Simulation summary

CrB-type BW | mBEEF | formation energy -0.28 eV/atom [measured: BW (α, tetragonal Bg α-MoB-type, I41/amd): formation enthalpy -63 kJ/mol (298 K)]
rhombohedral Se6Ti2V [No. 148] | r2SCAN+D3(BJ) | formation energy -1.13 eV/atom
trigonal AgAuPdSn2 [No. 156] | HSE | formation energy -0.19 eV/atom
rhombohedral CuHfMn3Zn [No. 160] | MACE-MPA-0 (machine-learned potential) | formation energy -0.06 eV/atom